DFT results

KAgTeF6 (space group P3) / HSE06 hybrid DFT / theoretical least direct gap: 5.41 eV / theoretical band gap with spin-orbit coupling: 5.10 eV / theoretical least direct gap with spin-orbit coupling: 5.26 eV
GdPSeS3 (space group P-1) / r2SCAN+rVV10 / electron mass within layers: 0.89 m_e / electron density of states mass: 2.1 m_e / effective density of conduction states at 300 K: 7.8e+19 per cm³ / distance to the next conduction band of its spin: 0.24 eV / hole mass: 1.5 m_e / hole mass within layers: 1.4 m_e
CaZrCu4Al2 (space group P-6m2) / r2SCAN meta-GGA / mean Bader basin volume (Ca): 13.8 Å³ / mean Bader basin volume (Zr): 14.2 Å³ / mean Bader basin volume (Cu): 20.2 Å³ / mean Bader basin volume (Al): 12.1 Å³
ZnCr(BO3)2 (space group R-3) / r2SCAN+U / other spins edge below the valence band top: 0.38 eV / other spins edge above the conduction band bottom: 2.25 eV
Y2MgPd3Ge4 (space group P-4m2) / r2SCAN meta-GGA / colour CIELAB (L*): 75 / colour CIELAB (a*): 0.00 / colour CIELAB (b*): 3 / colour CIELAB (C*): 3
Yb3Ni6Si2 (space group Im-3m) / r2SCAN meta-GGA / hydrostatic bulk modulus: 113 GPa
CaPb(BO3)2 (space group R-3) / r2SCAN shifted to the HSE06 gap / onset of direct absorption at 1 per μm: 4.19 eV / theoretical onset above band gap: 0.56 eV / onset of direct absorption at 10 per μm: 4.49 eV / direct absorption at 589 nm: 0.00 per μm / efficiency of an ideal solar cell 0.5 μm thick by direct absorption: 0.0 %
C4H8CuN2O6 (space group P21/c) / r2SCAN+U+rVV10 / quadrupole coupling size (Cu): 108 MHz / highest NQR line (Cu): 54.2 MHz
TlCu2Se2 (space group I4/mmm) / r2SCAN meta-GGA / band centre from the Fermi level (filled shells, Se 4p): -3.30 eV
Rb2Ac2USe6 (space group C2/m) / r2SCAN+rVV10 / mean Bader basin volume (Rb): 30.2 Å³ / mean Bader basin volume (Ac): 26.2 Å³ / mean Bader basin volume (U): 21.3 Å³ / mean Bader basin volume (Se): 42.3 Å³
GeSi2As3 (space group C2/m) / r2SCAN meta-GGA / r2SCAN gap without the coupling: 1.02 eV
EuSc2Se4 (space group Pnma) / r2SCAN meta-GGA / mean electron effective mass: 0.77 m_e
LiSc5S8 (space group F-43m) / r2SCAN shifted to the HSE06 gap / refractive index at long wavelengths: 2.42 / electronic permittivity: 5.84 / refractive index at 589 nm: 2.58 / Abbe number: 11 / onset of direct absorption at 1 per μm: 3.25 eV / theoretical onset above band gap: 0.48 eV
Ni5AlP (space group P4/mmm) / r2SCAN meta-GGA / plasma frequency: 3.00 eV / rms Fermi velocity: 5.14 ×10⁵ m/s / resistivity times mean free path: 29.6 ×10⁻¹⁶ Ω m² / lowest plasma frequency: 2.81 eV / highest plasma frequency: 3.35 eV / resistivity times mean free path along best axis: 23.2 ×10⁻¹⁶ Ω m²
C11H20AuClN4O (space group P-1) / r2SCAN+rVV10 / hole mass (along [011]): 1.1 m_e / hole mass (normal to the bc plane): 11 m_e
Zr4In5Ga2 (space group P2/m) / r2SCAN meta-GGA / states at the Fermi level: 0.48 per eV per atom
Ca2BiAs (space group P4/mmm) / r2SCAN+rVV10 / reflectance (450 nm): 31 % / reflectance (550 nm): 63 % / reflectance (633 nm): 70 % / reflectance (650 nm): 70 %
Fe2Pt8Zn (space group C2/m) / r2SCAN meta-GGA / mean Bader basin volume (Fe): 9.5 Å³ / mean Bader basin volume (Pt): 16.6 Å³ / mean Bader basin volume (Zn): 10.1 Å³
Na3Ag3CuF8 (space group C2/m) / r2SCAN meta-GGA / energy above hull: 30 meV/atom / cohesive energy: 3.52 eV/atom / density: 4.80 g/cm³
CaMgAl (space group Pmmn) / r2SCAN meta-GGA / formation energy: -0.18 eV/atom
Mg3TiO2(BO3)2 (space group Pmc21) / r2SCAN meta-GGA / electron mass (along a): 2.3 m_e / electron mass (along c): 18 m_e
Zr12TiIn3 (space group P4/mmm) / r2SCAN meta-GGA / interband ε2 (0.5 eV): 85 / interband ε2 (0.75 eV): 68 / interband ε2 (1 eV): 50 / interband ε2 (1.25 eV): 42 / interband ε2 (1.5 eV): 30 / interband ε2 (2 eV): 22
PbZrBr6 (space group C2/m) / r2SCAN+rVV10 shifted to the HSE06 gap / refractive index at 589 nm (along b): 2.16 / refractive index at 589 nm (at 24° from c): 2.32 / refractive index at 589 nm (at 41° from a): 2.41
Sb2OSeS (space group C2/m) / r2SCAN+rVV10 shifted to the HSE06 gap / theoretical onset above band gap: 0.05 eV / onset of direct absorption at 10 per μm: 2.50 eV / direct absorption at 589 nm: 3.4 per μm / efficiency of an ideal solar cell 0.5 μm thick by direct absorption: 27.0 %
Ba6EuCl2F12 (space group P-6), 151Eu Mössbauer spectrum / r2SCAN meta-GGA / isomer shift against EuF3 (Eu): -14.9 mm/s / quadrupole coupling (Eu): 13.64 mm/s / field gradient Vzz (Eu): 10.9 ×10²¹ V/m² / field gradient's asymmetry (Eu): 0.00
Ca3Pd5Zn2 (space group P4/mbm) / r2SCAN meta-GGA / nearest neighbours (Pd–Zn): 2.53 Å / nearest neighbours (Ca–Zn): 2.90 Å / nearest neighbours (Ca–Pd): 2.97 Å
WNi12Ge3 (space group P4/mmm) / r2SCAN meta-GGA / states at Fermi level with spin-orbit coupling: 0.56 per eV per atom
CaCu3Ga5 (space group Cmcm) / r2SCAN meta-GGA / volume: 17.1 Å³/atom
C9H7NO4Zn (space group C2/c) / r2SCAN+rVV10 / shear modulus: 18.4 GPa / Young's modulus: 47.4 GPa / Poisson ratio: 0.29 / density: 2.19 g/cm³ / hydrostatic bulk modulus: 30.2 GPa / universal anisotropy index: 4.7
AcMgPbI (space group R-3m) / r2SCAN+rVV10 / volume: 37.5 Å³/atom
FrTcF8 (space group P4/nmm) / r2SCAN meta-GGA / electron density of states mass: 19 m_e / effective density of conduction states at 300 K: 2e+21 per cm³ / distance to the next conduction band: 0.00 eV / hole density of states mass: 44 m_e / effective density of valence states at 300 K: 7.2e+21 per cm³ / distance to the next valence band: 0.00 eV
EuNiAs2 (space group Cmcm) / r2SCAN meta-GGA / formation energy: -0.88 eV/atom